DFT results

amorphous InGaZnO4 of low density (4.75 g/cm³), O atom (neighbours Ga at 1.81 Å (which has 4 O), Ga at 1.89 Å (4 O), Zn at 2.04 Å (4 O)), defect-free, quenched sample 4 | LAK ΔSCF on r2SCAN geometries (remark: not checked against measurements; a learned potential made the glass) | O 1s core-level binding energy shift relative to the O average in the defect-free film: -0.26 eV